Computed values

crystal; symmetry; system; method; isotropic part of the surface stress tensor (positive for tension) [N/m]
BaCo2(PO4)2; R-3; (01-12) surface, ending in O over Co; r2SCAN+U; 0.9
Nb2RuB2; P4/mnc; (100) surface, ending in half a plane of Ru over 2 B; r2SCAN meta-GGA; 4.9
SrZnBi2; I4/mmm; (001) surface, ending in half a plane of Bi over Sr; r2SCAN+rVV10; -0.3
La2MgRuO6; R-3; (10-14) surface, ending in 2 O over La2MgRuO2; r2SCAN meta-GGA; 0.4
NaAu2; Fd-3m; (110) surface, ending in half a plane of Au over NaAu; r2SCAN meta-GGA; 0.4
Sc2BC2(101) surface; I4/mmm, no. 139; outermost layer Sc, subsurface C; r2SCAN meta-GGA; 0.2
Zr5Pb3S(10-10) surface; P63/mcm, no. 193; outermost layer Pb, subsurface Zr; r2SCAN meta-GGA; 3.1
Ba8PdO2(110) surface; C2/m, no. 12; outermost layer Ba, subsurface Ba and O; r2SCAN+rVV10; -0.1
MgSe2; Pnnm; (001) surface, ending in half a plane of MgSe2 over MgSe2; r2SCAN meta-GGA; 0.4
Ga3Al; Cmmm; (021) surface, ending in Ga3Al over Ga3Al; r2SCAN meta-GGA; 0.5
CuPSe; Pnma; (100) surface, ending in Se over Cu; r2SCAN meta-GGA; 0.3
Tb2BiO2(001) surface; I4/mmm, no. 139; outermost layer half a plane of Bi, subsurface Tb; r2SCAN meta-GGA; -0.1